{"formula": "cubic Ni3Al (trinickel aluminide)", "sg": "No. 221", "case": "C in an interstitial position (C_i), preferred site, C with 6 Ni nearest neighbors, CH4 as C source and H2 as by-product", "xc": "RPBE on rescaled r²SCAN geometries", "remark": "not checked against measurements; run without spin, though r2SCAN would give the crystal moments", "solution energy (without zero-point energy) [eV]": 1.06, "solution energy (with zero-point energy from r2SCAN) [eV]": 0.54}
{"formula": "cubic TiC (titanium monocarbide)", "sg": "No. 225", "case": "Ag in an interstitial position (Ag_i)", "xc": "RPBE on r²SCAN geometries", "remark": "not checked against measurements; it pushes an atom of C off its site", "solution energy (against bulk Ag) [eV]": 7.40}
{"formula": "Mo_i in amorphous Nb2O5", "case": "defect charge +5, EF at mid-gap, mean over cells (lowest-energy site in each)", "xc": "DFT-r2SCAN", "remark": "not checked against measurements; a learned potential made the glass", "solution energy (against bulk Mo) [eV]": -4.83, "solution energy (against a free Mo atom) [eV]": -10.44}
{"formula": "Mo interstitial in hydrogenated amorphous silicon (a-Si:H, 10 at.% H)", "case": "defect charge +1, EF at mid-gap, mean over cells (lowest-energy site in each)", "xc": "PBEsol on r²SCAN geometries", "remark": "not checked against measurements; a learned potential made the glass; the glass settled further in some cells; this method may prefer other sites", "solution energy (against bulk Mo) [eV]": 0.39, "solution energy (against a free Mo atom) [eV]": -6.72}
{"formula": "cubic WN (tungsten mononitride)", "sg": "No. 221", "case": "F in an interstitial position (F_i), lowest-energy site, F kicks out N and occupies its site, F coordinated by 4 W and 1 N, host N displaced off-lattice, F referenced to HF with H2 as by-product", "xc": "DFT-r2SCAN", "remark": "not checked against measurements; the lowest interstitial has a host atom off its site, which may take a high barrier to reach; in the undisturbed crystal it would dissolve less, bind to vacancies much more strongly and perhaps move faster", "solution energy (without zero-point energy) [eV]": 1.62, "solution energy (with zero-point energy) [eV]": 1.57}
{"formula": "an extra Ti atom in amorphous Ta50C25N25", "case": "relaxed from the largest voids, mean over sites", "xc": "DFT-r2SCAN", "remark": "not checked against measurements; a learned potential made the glass; the glass settled further at some sites", "solution energy (against bulk Ti) [eV]": -1.32}
{"formula": "tetragonal tantalum nitride (Ta4N5)", "sg": "No. 87", "case": "Ag atom occupying a Ta lattice site (Ag_Ta), chemical-potential range limited by precipitation of the pure elements or by vacancies forming spontaneously, without other compounds as competing phases", "xc": "DFT-r2SCAN", "remark": "not checked against measurements", "solution energy (Ta-rich, Ag from bulk Ag) [eV]": 5.07, "solution energy (N-rich, Ag from bulk Ag) [eV]": 3.11}
{"formula": "tetragonal Mo2N (dimolybdenum nitride)", "sg": "No. 141", "case": "Au atom occupying a Mo lattice site (Au_Mo), chemical-potential range limited by precipitation of the pure elements or by vacancies forming spontaneously, without other compounds as competing phases", "xc": "PBEsol on r²SCAN geometries", "remark": "not checked against measurements; the host's order may not be its lowest; the perfect host can distort, which makes this less sure; may not be converged with the cell's size", "solution energy (Mo-rich, Au from bulk Au) [eV]": 1.60, "solution energy (N-rich, Au from bulk Au) [eV]": 1.30}